Calculated properties

## Cu₃Ga₂VO₆ in C2/m
r²SCAN+U results
ΔHf: -1.67 eV per atom

## Ru₄Te₇Se in R3
HSE06 results
ΔHf: -0.56 eV per atom

## Ca₄ZnSi₇ in P3m1
r2SCAN results
ΔHf: -0.43 eV per atom

## MnPd₂ in Pnma
r2SCAN results
ΔHf: -0.46 eV per atom